Simulation summary

With HSE06+D3, we obtain for Lu₂S₃ (R3̄m, no. 166) (+2% biaxial strain in the (0001) plane) an effective mass of electrons of 0.59 m0.